First-principles data

With r²SCAN+rVV10, we obtain for Sc₂TeSe₂ in No. 70 a heat of formation of -1.78 eV per atom. Calculations on intermetallic Nb₂MnFe₃ in No. 194 with r2SCAN meta-GGA yield an average volume per atom of 13.8 Å3/atom.